First-principles data

| formula | space group | method | formation energy [eV/atom] |
|---|---|---|---|
| rhombohedral As₂GeS₆ | R3, No. 146 | r2SCAN+rVV10 | 0.0 |